- BaGa2O4 (barium gallate) (Ama2): r2SCAN calculated energy band gap 3.72 eV
- MgScCu2 (Fm-3m): r2SCAN EPC constant λ 0.382, electron mean free path at 300 K 6.972 nm